Formula & Symmetry & Method & Remark & Energy of mixing ΔE$_{mix}$ (reference states: GaN and InN, both in space group F$\bar{4}$3m) [meV/atom] \\
\hline
InGaN$_2$ & P$\bar{4}$m2, #115 & PBEsol & doubtful: it includes the strain energy of another functional's geometry & 46.12 \\